Simulation summary

Calculations on Li on Al's site in α-Al2O3 (space group R-3c) (charge -1, spin 1/2, about C1 symmetry, nucleus: Al with 6 O at 1.86 to 1.95 Å, 1.92 Å from the atom with the most spin) with r2SCAN on HSE06 geometries yield a ²⁷Al C_Q of 4.06 MHz and a net unpaired spin inside the atomic Voronoi polyhedron of -0.006 electrons.